First-principles data

trigonal PdAuSnBi(112̄0) [P3m1, #156], 4.3 Å thick layer by DFT (r2SCAN) -> surface energy 0.59 J/m²
triclinic K₂MnHgCl₆(1 1 0) [P1̄, #2], 7.2 Å thick layer by PET-OMat-S (machine-learned potential) (remark: not the ground state) -> surface energy 0.02 J/m²
monoclinic CdSnGe₂O₆(0 0 1) [C2/c, #15], 10.5 Å thick layer by HSE12s (remark: doubtful: it includes the strain energy of another functional's geometry) -> surface energy 0.48 J/m²
trigonal PtCu₂Al₂(112̄0) [P3m1, #156], 4.1 Å thick layer by HISS+SOC (remark: doubtful: it includes the strain energy of another functional's geometry) -> surface energy 1.44 J/m²
orthorhombic Ti₂GaSi₃(0 1 0) [Amm2, #38], 3.6 Å thick layer by DFT (r2SCAN) -> surface energy 2.02 J/m²
rhombohedral CoCuAl₃(112̄0) [R3m, #160], 4.1 Å thick layer by hybrid DFT (HSE06) (remark: doubtful: it includes the strain energy of another functional's geometry) -> surface energy 1.18 J/m²
Mg3La3IrPd2 [P-62m], (10-10) surface, 6.5 Å film by vdW-DF-C09 (remark: doubtful: it includes the strain energy of another functional's geometry) -> surface energy 1.34 J/m²
tetragonal Ni₄Cu₃Al(1 0 0) [I4/mmm, #139], 9.0 Å thick layer by DFT (r2SCAN) -> surface energy 2.18 J/m²
InGaF6 [R-3], (11-20) surface, 10.3 Å film by GAM (remark: doubtful: it includes the strain energy of another functional's geometry) -> surface energy 0.70 J/m²
tetragonal V₂RhPd₂(0 0 1) [I4/mmm, #139], 9.4 Å thick layer by DFT (PBEsol) -> surface energy 1.49 J/m²
rhombohedral TaNb₂Co₉(0001) [R3̄m, #166], 12.3 Å thick layer by hybrid DFT (HSE06) (remark: doubtful: it includes the strain energy of another functional's geometry) -> surface energy 0.26 J/m²
AgCu5Zn4 [P4/mmm], (101) surface, 11.4 Å film by HSE12s (remark: doubtful: it includes the strain energy of another functional's geometry) -> surface energy 1.28 J/m²
tetragonal YGeS(1 0 0) [I4/mmm, #139], 5.6 Å thick layer by rev-vdW-DF2 (remark: doubtful: it includes the strain energy of another functional's geometry) -> surface energy 1.27 J/m²
TaAl [I41/amd], (100) surface, 9.8 Å film by PET-OMAD-S (machine-learned potential) -> surface energy 2.34 J/m²
tetragonal PuCu₂Si₂(1 0 0) [I4/mmm, #139], 7.9 Å thick layer by DFT (LDA) (remark: not the ground state; doubtful: it includes the strain energy of another functional's geometry) -> surface energy 1.97 J/m²
orthorhombic Ba₆Mg₅Ag(0 1 0) [Cmmm, #65], 9.0 Å thick layer by N12 (remark: doubtful: it includes the strain energy of another functional's geometry) -> surface energy 0.55 J/m²
monoclinic Sc₃MoN₄(0 1 0) [P2/c, #13], 12.4 Å thick layer by DFT (r2SCAN) -> surface energy 2.63 J/m²
tetragonal ZrPd₂Au(1 0 0) [I4/mmm, #139], 8.1 Å thick layer by DFT (PBEsol) -> surface energy 2.07 J/m²
rhombohedral HgGa₄Sb₄Te(112̄0) [R3m, #160], 6.5 Å thick layer by DFT (r2SCAN) -> surface energy 0.47 J/m²
Mg3TaPd4 [P4/mmm], (110) surface, 4.1 Å film by DFT (r2SCAN) -> surface energy 1.54 J/m²
In8GaBi2 [Immm], (001) surface, 8.1 Å film by DFT (r2SCAN) -> surface energy 0.45 J/m²
tetragonal YCu₄Al₂(1 0 1) [I4/mmm, #139], 7.9 Å thick layer by WC (remark: doubtful: it includes the strain energy of another functional's geometry) -> surface energy 1.62 J/m²
orthorhombic TiMnSb(0 1 0) [Pnma, #62], 5.7 Å thick layer by DFT (r2SCAN) (remark: doubtful) -> surface energy 1.19 J/m²
rhombohedral MgPb₃S₄(112̄0) [R3̄m, #166], 4.0 Å thick layer by DFT (PBEsol) -> surface energy 0.26 J/m²